We ran SevenNet-0 (machine-learned potential) on rhombohedral ZrMoCN (R3m, no. 160) and found that its c44 is 58.80 GPa, its Poisson's ratio (Voigt–Reuss–Hill average) is 0.396, its longitudinal acoustic velocity (polycrystalline average) is 5.968 km/s, its aggregate shear-wave velocity V_S is 2.477 km/s and its Debye characteristic temperature from elastic data is 372.4 K.